First-principles data

r2SCAN+rVV10 predicts that Zr3STe5 [P3m1] has an atomic volume of 30 A^3/atom. r²SCAN predicts that Al₃PtWTi [Amm2, orthorhombic] (uniaxial strain ε = -2% along [010]) has an atomic volume of 15 A^3/atom. PET-OMat-S (machine-learned potential) predicts that B₃As₂Sb [P3m1, trigonal] has an atomic volume of 15 A^3/atom. GGA-PBEsol gives YBi3O4Se2 [Amm2] (-1% biaxial strain in the (001) plane) an atomic volume of 18 A^3/atom.